First-principles data

## sinoite (disilicon dinitride oxide), silicon-site boron adjacent to antisite nitrogen on the oxygen sublattice, minimum-energy configuration at every charge state
r2SCAN meta-GGA results
remark: not checked against measurements
V_rel (q = 0): -6.1 Å³

## wurtzite beryllium oxide (P63mc), oxygen-site fluorine adjacent to a beryllium-site vacancy, minimum-energy configuration at every charge state
HSE06 hybrid DFT results
remark: not checked against measurements
V_rel (q = -1, EF = VBM): 3.7 Å³
ΔV_rel (q = -1, EF = EC): -4.3 Å³
linear strain dependence of the formation energy under in-plane biaxial tension on (001), defect charge -1, Fermi level pinned at the valence band edge: -144 meV/%
lowest slope of formation energy vs. tensile strain among defect orientations, uniaxial stress along [100], charge -1, Fermi level at the valence band maximum: -59 meV/%
strain coefficient of the formation energy (tension positive) for uniaxial loading along [100] with free lateral relaxation, most positive over orientations, charge -1, Fermi level at EV: -52 meV/%